Computed values

compound & symmetry & case & functional & result & measured \\
\hline
trigonal CdSi4P4Cl2 & P-3m1, no. 164 & - & r²SCAN+rVV10 & K0 37 GPa & - \\
tetragonal BaCdI4 & I4_1/a, no. 88 & - & r²SCAN+rVV10 & ρ 4.94 g/cc; formation energy ΔEcp relative to the most competing phases 32 meV atom⁻¹; E_coh per atom 2.93 eV atom⁻¹ & - \\
γ-MnO(OH) & P21/c & - & r2SCAN meta-GGA & maximum spin polarization of the current over all directions 0.0 %; maximum altermagnetic spin splitting 0.00 eV; average AM spin splitting 0.000 eV; energy by which the lowest altermagnetic ordering is favored over its best non-AM competitor -47.3 meV per magnetic atom & - \\
tetragonal BeIn2S4 & I-4, no. 82 & - & r2SCAN meta-GGA & mh* along the heaviest direction 1.19 mₑ; hole density-of-states effective mass 2.65 mₑ; energy separation to the next band at the valence band maximum 0.00 eV; smallest energy separation to the next band among states near the valence band maximum 0.00 eV & - \\
Cs3TlMo2O8 & P-3m1 & gap: HSE06, wavelength: 589, thickness: 500 & r²SCAN with independent particles and HSE06's gap, at long wavelengths & zero-frequency IPA refractive index n(0) 1.82; Δn(ω→0) in the IPA 0.025 & - \\
hexagonal LuPO4 & P6_422, no. 181 & - & DFT (PBE) & ρ 5.32 g/cc; formation energy ΔEcp relative to the most competing phases 45 meV atom⁻¹; E_coh per atom 6.27 eV atom⁻¹ & LuPO4 (I41/amd): density 6.5 g/cm³ (single crystal, Ce-activated) \\
orthorhombic LiGaSi2N4 & Cmc2_1, no. 36 & - & HSE06 hybrid DFT & ΔEf -1.01 eV atom⁻¹ & - \\
tetragonal HfWOs & P4mm, no. 99 & - & r2SCAN meta-GGA & ΔEf -0.33 eV atom⁻¹ & - \\